Calculated properties

crystal & space group & method & Cl 3p-band center vs. VBM (occupied states) [eV] \\
\hline
Rb2SrPbCl6 & #14 & r2SCAN+rVV10 & -1.48 \\